Computed values

Q: What does SOGGA give for the (100) facet of Co-Pt-Pd-Ni compound CoPtPdNi (#119) (7.5 Å film)?
A: The D(E) averaged from about 0.2 eV below to about 0.2 eV above E<sub>F</sub> is 1.495 states/eV per atom, the spin polarisation of the electronic states near the Fermi level is -65.87 % and the maximum spin magnetic moment on a single atom is 2.067 Bohr magnetons.

Task: estimate the DFT-PBEsol result for a (001) film of Sc2GaSn3 (about 8 Å thick (on the ordered crystal's own axes)).
Answer: cell parameter a 4.129 Å, mean nearest-neighbor separation 2.941 Å and thickness between the outermost atoms 5.514 Å

Q: What does Stillinger-Weber (force field) give for ordered CdS<sub>0.4</sub>Se<sub>0.6</sub> (#5)?
A: The atomic volume is 26.5 Å3/atom.

Q: What does OFR2 give for Y<sub>2</sub>Fe<sub>2</sub>CSi<sub>2</sub> (#12)?
A: The D(E) averaged from about 0.4 eV below to about 0.4 eV above E<sub>F</sub> is 0.476 states/eV per atom.

Q: What does DFT (LDA) give for the (100) facet of calcium palladium manganese germanide CaPdMnGe<sub>2</sub> (#119) (8.3 Å film) (remark: doubtful)?
A: The spin polarisation of the electronic states near the Fermi level is 0.14 %.

Task: estimate the DFT-PBEsol result for a Pb-for-Ga substitution (Pb<sub>Ga</sub>) (next to 4 Ga and 8 Ni) in Ni-Ga compound Ni<sub>5</sub>Ga<sub>3</sub> (#65) (1 in 12).
Answer: D(E) averaged from about 0.4 eV below to about 0.4 eV above E<sub>F</sub> 0.498 states/eV per atom

Task: estimate the DFT-HSE06 result for the (100) facet of lithium gold sulfide LiAuS<sub>2</sub> (#12) (10.1 Å film).
Answer: γ<sub>surf</sub> 0.17 J/m2

Q: What does DFT-PBEsol give for the (100) facet of barium platinum silicide BaPtSi<sub>3</sub> (#107) (6.6 Å film)?
A: The γ<sub>surf</sub> is 1.02 J/m2.

Task: estimate the r²SCAN+D3(BJ) result for the tantalum molybdenum selenide TaMo<sub>3</sub>Se<sub>8</sub> (#25).
Answer: D(E) averaged from about 0.4 eV below to about 0.4 eV above E<sub>F</sub> 0.297 states/eV per atom

Q: What does DFT-r2SCAN give for dinickel boride (#62)?
A: The ΔE<sub>f</sub> is -0.26 eV atom⁻¹.
Experimentally, Ni2B (tetragonal, I4/mcm) has a formation enthalpy of -63.8 kJ/mol (298 K).

Q: What does DFT-r2SCAN give for the Ru-Co-Rh compound RuCo<sub>2</sub>Rh<sub>6</sub> (#71) (remark: doubtful: it includes the strain energy of another functional's geometry)?
A: The energy of mixing ΔE<sub>mix</sub> (reference states: RuRh<sub>8</sub> and RuCo<sub>8</sub>, both in space group I4/mmm) is 81.34 meV/atom.

Q: What does DFT-r2SCAN give for the (100) facet of Ti-Al compound TiAl<sub>6</sub> (#12) (4.7 Å film)?
A: The γ<sub>surf</sub> is 0.99 J/m2.

Q: What does DFT-PBEsol give for neutral antisite Au on the Zn sublattice (Au<sub>Zn</sub>) in gold zinc germanide Au<sub>4</sub>ZnGe (#70) (36-atom cell, from the pure elements)?
A: The defect formation enthalpy ΔH<sub>f</sub> is 0.53 eV.

Task: estimate the PET-MAD-S 1.6 (machine-learned potential) result for Pb substituting for Sn in SnGe2Si5 (Amm2) (1 in 4).
Answer: substitutional energy 0.70 eV

Task: estimate the DFT-PBEsol result for the (100) facet of beryllium zinc telluride BeZn<sub>3</sub>Te<sub>4</sub> (#121) (6.0 Å film).
Answer: conduction band minimum below the vacuum level 4.50 eV

Task: estimate the DFT-r2SCAN result for the (110) surface of Y3Pt2Ni (P4/mmm) (12.1 Å film).
Answer: D(E) averaged from about 0.2 eV below to about 0.2 eV above E<sub>F</sub> 0.623 states/eV per atom

Task: estimate the DFT-HSE06 result for the (11-20) ordered Hg<sub>0.5</sub>Zn<sub>0.5</sub>S surface (#160) (5.9 Å film).
Answer: valence band maximum below the vacuum level 6.43 eV

Q: What does DFT-PBEsol give for the Ti-Ta-Mo compound Ti<sub>2</sub>TaMo<sub>2</sub> (#166)?
A: The atomic volume is 16.0 Å3/atom.

Task: estimate the mBEEF result for a neutral Pd vacancy (next to 4 Pd and 8 Pt) in IrPt4Pd3 (C2/m) (32-atom cell, from the pure elements) (remark: doubtful: it includes the strain energy of another functional's geometry).
Answer: defect formation enthalpy ΔH<sub>f</sub> 1.10 eV

Task: estimate the HISS result for TaW<sub>3</sub>S<sub>5</sub>Se<sub>3</sub> (#1).
Answer: D(E) averaged from about 0.4 eV below to about 0.4 eV above E<sub>F</sub> 0.174 states/eV per atom

Task: estimate the r²SCAN+D3(BJ) result for the (11-20) K<sub>3</sub>Cl<sub>2</sub>I surface (#164) (6.9 Å film).
Answer: conduction band minimum below the vacuum level 1.19 eV

Q: What does DFT-r2SCAN give for the Fe-Pt-Co compound Fe<sub>2</sub>PtCo<sub>6</sub> (#12)?
A: The atomic volume is 11.6 Å3/atom.

Task: estimate the MACE-MPA-0 (machine-learned potential) result for the (10-10) facet of Ir-Ni compound IrNi<sub>5</sub> (#189) (3.8 Å film).
Answer: γ<sub>surf</sub> 2.07 J/m2

Task: estimate the vdW-DF-C09 result for the lithium calcium cobalt hydride LiCaCoH<sub>6</sub> (#216).
Answer: lowest optical phonon frequency at Γ (imaginary shown as negative) 214.5 1/cm